We ran r2SCAN on the PtIn2/zinc oxide (000-1) metal-semiconductor junction and found that its interface energy is 1.24 J/m².
When the magnesium/aluminum antimonide (001) metal-semiconductor junction is calculated with r2SCAN, the interface energy is 0.15 J/m².